{"formula": "the reaction CH2CHC* → CHCHC* + H* on Ru(0001)", "xc": "harmonic transition-state theory on RPBE//rev-vdW-DF2", "log10 of the forward rate coefficient in s⁻¹ at 200 °C": 10.1, "log10 of the forward rate coefficient in s⁻¹ at 300 °C": 10.7, "log10 of the forward rate coefficient in s⁻¹ at 400 °C": 11.1, "log10 of the reverse rate coefficient in s⁻¹ per surface site at 300 °C, for unit coverages of the reacting species": 8.3}